DFT results

optB88-vdW//rev-vdW-DF2 gives the dissociation of adsorbed Si2H6 into adsorbed SiH3SiH2 and H on the Cl-covered, Si-terminated Mo3Si(110) surface (8.9 Cl nm⁻²) (1.35 nm² cell) (remark: the same calculation in rev-vdW-DF2 missed its lab check on clean surfaces' barriers; the layer rearranges into a higher form than its reference, and a lower one may exist; no saddle, and the path may rise further) a proposed-path E_max relative to infinitely separated product adsorbates of 0.45 eV and a peak energy of the proposed reaction pathway with respect to the gaseous reactant of 0.90 eV.